{"compound": "K2Mn(SO4)2·2H2O", "space_group": "#2", "experiment": "K2Mn(SO4)2(H2O)2 (phase not stated): formation enthalpy -743.7 kcal/mol, or -1.697 eV/atom (298 K)", "method": "LAK", "formation energy from the elements [eV/atom]": -1.69}
{"compound": "scheelite-type strontium molybdate", "space_group": "#88", "method": "HSE06+D3", "highest zone-center phonon frequency with LO-TO splitting [cm-1]": 952}